Formula; Symmetry; Case; Functional; Result
Ga2TiS5; #11; NM calculation; r2SCAN+rVV10; formation energy from the elements -1.02 eV/atom
Cu2NiWS5; P3; -; r2SCAN+rVV10; volume per atom 17.1 Å3/atom